DFT results

According to detailed balance with unit sticking on optB88-vdW//rev-vdW-DF2, MoCl5/Mo(321) (remark: the same calculation in rev-vdW-DF2 missed its lab check on binding energies; some starts fell apart, so it may be short-lived) has a log10 of the desorption rate constant in s⁻¹ (200 °C) of -54.4, a log10 of the desorption rate constant in s⁻¹ (300 °C) of -41.8 and a log10 of the desorption rate constant in s⁻¹ (400 °C) of -32.9.